First-principles data

crystal	space group	method	result	observed
In2Se3	Cmc21	optB86b-vdW	mass density 5.91 g/cc; E_hull (compound itself excluded from the hull) -22 meV atom⁻¹	In2Se3 (orthorhombic): density = 5.67 g/cm³
YNiO3	Pnma	r2SCAN meta-GGA	mass density 6.19 g/cc; E_hull (compound itself excluded from the hull) -50 meV atom⁻¹; cohesion energy 5.98 eV atom⁻¹; N(EF) 0.11 per eV per atom	-